Calculated properties

| compound | symmetry | case | functional | result |
|---|---|---|---|---|
| PtPdSe4 | P21/c | +3% biaxial strain in the (001) plane | rev-vdW-DF2 | average in-plane normal stress (+ tensile, − compressive) 2.261 GPa |
| Fe4VC2Si | I4/mcm, tetragonal | - | GGA-PBE | V/N 9.6 Å3/atom |